First-principles data

r2SCAN+rVV10 gives Na2MnCrTe4 [#10] a local magnetic moment on Mn of 4.15 μB and a local magnetic moment on Cr of 3.18 μB.